Computed values

Within DFT-r2SCAN, orthorhombic PdPtCu2 (Cmmm) is found to have an elastic constant (C44) of 101 GPa, an elastic constant (C55) of 58.8 GPa and an elastic constant (C66) of 100 GPa.
Within DFT-r2SCAN, monoclinic Sr2Zn2As3 (C2/m) is found to have a hole mass (along b) of 0.19 m_e, a hole mass (at 7° from the normal to the ab plane) of 0.59 m_e and a hole mass (at 7° from a) of 6.2 m_e.